Computed values

formula; symmetry; case; functional; remark; E_vac − E_CBM [eV]; lab value
trigonal Mg2ZnO3(11-20) surface; P-3m1, #164; film thickness 7.5 Å; DFT (r2SCAN); -; 3.05; -
tetragonal magnesium acetylide(001) surface; I4/mmm, #139; film thickness 14.1 Å; DFT-PBE; -; 4.69; -
low cristobalite (silica); -; (001) facet, film thickness 21.1 Å; HSE06@PBE; -; 3.72; SiO2 (amorphous): electron affinity = 0.9 eV (300 K, approximate)
chalcopyrite silver thiogallate(110) surface; -; film thickness 4.1 Å; DFT-PBE; -; 3.90; -
monoclinic BaGa2As2(010) surface; P2_1/c, #14; film thickness 15.2 Å; DFT-PBE; -; 3.56; -
trigonal In2PSb(11-20) surface; P3m1, #156; film thickness 8.7 Å; DFT (LDA); -; 4.07; -
trigonal Ge3SSeTe(11-20) surface; P3m1, #156; film thickness 5.9 Å; PBE0@PBE; -; 3.72; -
monoclinic Mo3S4SeTe; Cm, #8; free-standing 2D crystal, number of layers: 2; PBE+D3(BJ); doubtful; 3.67; -
hexagonal WAsBr; P6_3mc, #186; free-standing 2D crystal, layer number N = 1; optB88-vdW; doubtful; 5.05; -
CdCl2-type NiI2; R-3m; sheet, 2 layers; PBE+D3(BJ); not the ground state; 4.96; -
scheelite-type LuVO4; I41/a; (001) surface, 8.2 Å film; DFT-PBE; -; 4.82; -
CdMnBr4; -; free-standing 2D crystal; DFT-PBEsol; -; 4.42; -
PbFCl-type SrFCl(100) surface; -; film thickness 6.2 Å; DFT-PBE; -; 1.81; -
Cd2AsPSe6; R3; sheet, 1 layer; HSE06@PBE; doubtful; 4.46; -
trigonal lutetium fluoride(11-20) surface; P-3m1, #164; film thickness 5.8 Å; PW91; -; 1.35; -
SnGe3; P3m1; (11-20) surface, 6.2 Å film, hydrogen-capped; DFT (r2SCAN); -; 3.08; -
Ta2O5; Pmmn; (010) surface, 6.6 Å film; DFT (LDA); -; 4.07; Ta2O5 (phase not stated): electron affinity = 3.3 eV
lead(II) iodide; -; free-standing 2D crystal; HSEsol; -; 3.72; -
tetragonal SnSiGe2(110) surface; I-42d, #122; H-terminated 4.2 Å slab; DFT-PBEsol; -; 3.21; -
CdI2-type magnesium chloride; -; free-standing 2D crystal, number of layers: 4; DFT (LDA); -; 2.86; -
tetragonal Cs2PdI6(100) surface; I4/mmm, #139; film thickness 8.9 Å; HSE06@PBE; -; 4.84; -
rhombohedral Ga2Al2SbAs3(11-20) surface; R3m, #160; film thickness 8.3 Å; DFT-PBE; -; 4.01; -
GeAsSe; -; free-standing 2D crystal; PBE+D3(BJ); -; 3.75; -
orthorhombic K2AgTaS4(010) surface; Fddd, #70; film thickness 10.1 Å; DFT-PBE; -; 3.36; -
orthorhombic HfSnO4(100) surface; Cmmm, #65; film thickness 13.6 Å; DFT-PBE; -; 5.95; -
pyrite-type PtP2; Pa-3; (001) surface, 5.7 Å film; RPBE; -; 4.75; -
cesium hexaiodostannate double perovskite(111) surface; -; film thickness 20.9 Å; HSE06@PBE; -; 5.22; -
1T-HfS2; P-3m1; sheet, 2 layers; hybrid DFT (HSE06); -; 5.01; -
orthorhombic HfSn3O8(010) surface; Cmmm, #65; film thickness 6.9 Å; DFT-PBE; -; 5.93; -
monoclinic SnSSe; C2/m, #12; free-standing 2D crystal, number of layers: 2; PBE+D3(BJ); -; 5.27; -
MgMnZn2Cl8; -; sheet; DFT-PBE; -; 4.25; -
trigonal InGaSe2; P3m1, #156; free-standing 2D crystal, layer number N = 1; r2SCAN+D3(BJ); doubtful; 4.28; -